Rb₂SeCl₄Br₂ [I4/mmm] | GGA-PBEsol | static ε_r 9
Cd₂SiS₄ [I-42m], on the lattice of Hg2SiS4 | GGA-PBEsol | static ε_r 9
LaLuO3 [Pnma], +2% uniaxial strain along [100], other dimensions held | r²SCAN | static ε_r 35; vs measured: unstrained LaLuO3 (perovskite, Pnma): static permittivity = 22 (single crystal)
NaInW2O8 [P-3m1] | r²SCAN | static ε_r 7
Mg₃Zn₂S₃Se₂ [R3m], on the lattice of Cd3Zn2S3Se2 | GGA-PBEsol | static ε_r 9
LiCd₂GaSe₄ [I-4] | GGA-PBEsol (remark: doubtful) | static ε_r 10
half-Heusler TiIrSb [F-43m] | AM05 | static ε_r 26
rhombohedral barium metatitanate, +2.25% uniaxial strain along [11-20] | GGA-PBEsol (remark: doubtful: two programs disagree under PBEsol) | static ε_r 98; vs measured: unstrained BaTiO3 (trigonal perovskite, R3m): static permittivity = 500 (173 to 203 K, approximate, below 100 MHz)
Ba₄Y₃LuO₁₀ [Cm], -3% biaxial strain in the (010) plane | GGA-PBEsol | static ε_r 18
ordered SrS₀.₂₅Se₀.₇₅ [Pmmm] | GGA-PBEsol | static ε_r 12
ordered Mg₀.₇₅Cd₀.₂₅O [Pmmm], +1.5% uniaxial strain along [100], other dimensions held | r2SCAN+D3(BJ) | static ε_r 17
K4SiGeAs4 [I222] | GGA-PBEsol (remark: doubtful) | static ε_r 12
beryllium telluride [P4₂/mnm], -1% uniaxial strain along [110] | GGA-PBEsol | static ε_r 8
MgInAlSeS₃ [P1] | GGA-PBEsol | static ε_r 8
Cs₂PtS₂ [Immm] | GGA-PBEsol | static ε_r 10
InScAl3N5 [R3m], -2.4% uniaxial strain along [0001] | r²SCAN | static ε_r 10